With DFT-HSE06, we obtain for a neutral scandium vacancy defect (Vac$_{Sc}$) in ScAgZrSe$_4$ (space group Imma, orthorhombic) (28-site supercell, all Δμ = 0 relative to the elemental phases) (remark: doubtful: it includes the strain energy of another functional's geometry) a formation energy of 8.1 eV. With PET-MAD-S 1.6 (machine-learned potential), we obtain for neutral antisite tin on the lead sublattice (Sn$_{Pb}$) in PbSn$_2$S$_3$ (space group P$\bar{1}$, triclinic) (36-site supercell, all Δμ = 0 relative to the elemental phases) a formation energy of 0.3 eV. Calculations on neutral antisite tantalum on the aluminum sublattice (Ta$_{Al}$) (site 2 of 2) in Al$_2$TaNbO$_8$ (space group C2, monoclinic) (24-site supercell, all Δμ = 0 relative to the elemental phases) with AM05 (remark: doubtful: it includes the strain energy of another functional's geometry) yield a formation energy of 2.7 eV. Calculations on neutral antisite germanium on the zinc sublattice (Ge$_{Zn}$) (site 1 of 2) in Zn$_3$GeSb$_4$ (space group I$\bar{4}$2m, tetragonal) (32-site supercell, all Δμ = 0 relative to the elemental phases) with DFT-PBEsol yield a formation energy of -0.4 eV. Calculations on a neutral Si-on-Mg antisite in Mg2IrSi2 (space group P4/mbm) (40-atom cell, from the pure elements) with MACE-MPA-0 (machine-learned potential) yield a formation energy of 0.4 eV. Calculations on a neutral Se vacancy (next to 4 Hg) in CdHg5Se2Te4 (space group Cm) (36-atom cell, from the pure elements) with DFT-r2SCAN (remark: doubtful: it includes the strain energy of another functional's geometry) yield a formation energy of 1.1 eV. With DFT-r2SCAN, we obtain for a neutral Ni-on-B antisite in YNi3AlB (space group P6/mmm) (36-atom cell, from the pure elements) a formation energy of 2.3 eV. With DFT-PBEsol, we obtain for a neutral In vacancy (site 5 of 7) in In7AlPAs7 (space group Pmm2) (32-atom cell, from the pure elements) a formation energy of 3.9 eV. Calculations on a neutral In vacancy (site 4 of 4) in In4N3P (space group P3m1) (32-atom cell, from the pure elements) with r2SCAN+SOC (remark: doubtful: it includes the strain energy of another functional's geometry) yield a formation energy of 5.0 eV. Calculations on a neutral Ru-on-Sr antisite in SrRu2IrGa4 (space group R-3m) (32-atom cell, from the pure elements) with DFT-r2SCAN yield a formation energy of 3.9 eV. With DFT-r2SCAN, we obtain for a neutral Ni vacancy (site 3 of 5) in MnFeNi14 (space group P4/mmm) (32-atom cell, from the pure elements) a formation energy of 1.8 eV. Calculations on a neutral carbon vacancy defect (Vac$_{C}$) (site 3 of 3) in GeSi$_4$C$_5$ (space group C2, monoclinic) (40-site supercell, all Δμ = 0 relative to the elemental phases) with DFT-PBEsol yield a formation energy of 3.0 eV. Calculations on a neutral S vacancy in Li4SSe (space group P4/mmm) (48-atom cell, from the pure elements) with DFT-HSE06 (remark: doubtful: it includes the strain energy of another functional's geometry) yield a formation energy of 4.9 eV. Calculations on a neutral lead vacancy defect (Vac$_{Pb}$) (site 3 of 3) in Pb$_6$SnS$_7$ (space group Immm, orthorhombic) (28-site supercell, all Δμ = 0 relative to the elemental phases) with OFR2 (remark: doubtful: it includes the strain energy of another functional's geometry) yield a formation energy of 1.9 eV. With DFT-PBEsol, we obtain for neutral antisite iron on the palladium sublattice (Fe$_{Pd}$) (next to 4 Hf and 8 Pd) in HfFePd$_6$ (space group P4/mmm, tetragonal) (32-site supercell, all Δμ = 0 relative to the elemental phases) a formation energy of 1.4 eV. Calculations on neutral antisite silicon on the germanium sublattice (Si$_{Ge}$) in SiGe (space group Pmmn, orthorhombic) (32-atom simulation cell, Ge-rich chemical potentials) with DFT-r2SCAN yield a formation energy of -0.1 eV. Calculations on neutral oxygen in an interstitial position (O$_{i}$) in Y$_2$BiTe (space group R$\bar{3}$m, rhombohedral) (28-site supercell, all Δμ = 0 relative to the elemental phases) with DFT-HSE06 (remark: doubtful: it includes the strain energy of another functional's geometry) yield a formation energy of -4.2 eV. Calculations on a neutral In vacancy (site 1 of 2) in In2AlP3 (space group P21) (24-atom cell, from the pure elements) with PET-OMat-S (machine-learned potential) yield a formation energy of 4.1 eV. Calculations on a neutral Co-on-Ni antisite (site 1 of 2) in Co5Ni2Ga (space group Amm2) (32-atom cell, from the pure elements) with DFT-r2SCAN yield a formation energy of 0.2 eV. Calculations on a neutral tellurium vacancy defect (Vac$_{Te}$) (site 4 of 6) in SnGe$_2$Te$_3$ (space group Cm, monoclinic) (36-site supercell, all Δμ = 0 relative to the elemental phases) with DFT-r2SCAN yield a formation energy of 2.6 eV. Calculations on a neutral sulfur vacancy defect (Vac$_{S}$) (6-fold site) in Bi$_3$TeS$_2$ (space group P$\bar{3}$m1, trigonal) (48-site supercell, all Δμ = 0 relative to the elemental phases) with r2SCAN+D3(BJ) yield a formation energy of 2.4 eV. With DFT-r2SCAN, we obtain for a neutral oxygen vacancy defect (Vac$_{O}$) (site 1 of 2) in Pb$_2$CoTeO$_6$ (space group C2/m, monoclinic) (30-site supercell, all Δμ = 0 relative to the elemental phases) a formation energy of 2.7 eV. With DFT-PBEsol, we obtain for a neutral mercury vacancy defect (Vac$_{Hg}$) (site 1 of 3) in CdHg$_3$ZnSe$_5$ (space group Imm2, orthorhombic) (30-site supercell, all Δμ = 0 relative to the elemental phases) a formation energy of 2.2 eV. With DFT-PBEsol, we obtain for a neutral cobalt vacancy defect (Vac$_{Co}$) in ScFeCo$_2$C (space group P4/mmm, tetragonal) (30-site supercell, all Δμ = 0 relative to the elemental phases) a formation energy of 1.1 eV. With DFT-r2SCAN, we obtain for a neutral fluorine vacancy defect (Vac$_{F}$) (site 5 of 6) in a sheet of CaSb$_2$F$_{12}$ (30-site supercell, all Δμ = 0 relative to the elemental phases) (remark: doubtful: it includes the strain energy of another functional's geometry) a formation energy of 3.8 eV. With PBEsol+D3, we obtain for a neutral Cd interstitial in Cd3B2O6 (space group P-1) (44-atom cell, from the pure elements) (remark: doubtful: it includes the strain energy of another functional's geometry) a formation energy of 1.9 eV. With DFT-PBEsol, we obtain for neutral carbon in an interstitial position (C$_{i}$) in CaCu$_7$O$_{12}$ (space group Im$\bar{3}$, cubic) (40-site supercell, all Δμ = 0 relative to the elemental phases) a formation energy of -1.0 eV. Calculations on a neutral calcium vacancy defect (Vac$_{Ca}$) (site 2 of 4) in Ca$_7$Sn$_2$GeN$_2$ (space group Cmmm, orthorhombic) (24-site supercell, all Δμ = 0 relative to the elemental phases) with DFT-PBEsol yield a formation energy of 2.7 eV. Calculations on a neutral barium vacancy defect (Vac$_{Ba}$) in BaMg$_5$Ga$_2$ (space group Immm, orthorhombic) (32-site supercell, all Δμ = 0 relative to the elemental phases) with vdW-DF-cx (remark: doubtful: it includes the strain energy of another functional's geometry) yield a formation energy of 3.5 eV. Calculations on neutral antisite hafnium on the tellurium sublattice (Hf$_{Te}$) (site 4 of 4) in Hf$_3$TiSe$_4$Te$_4$ (space group P3m1, trigonal) (36-site supercell, all Δμ = 0 relative to the elemental phases) with rVV10 yield a formation energy of 3.3 eV. With DFT-PBEsol, we obtain for a neutral Zr vacancy in YZrSe3 (space group P-1) (30-atom cell, from the pure elements) a formation energy of 2.1 eV. With DFT-PBEsol, we obtain for a neutral ruthenium vacancy defect (Vac$_{Ru}$) in Nb$_2$Ru (space group I4/mmm, tetragonal) (27-atom simulation cell, Ru-rich chemical potentials) a formation energy of 2.4 eV.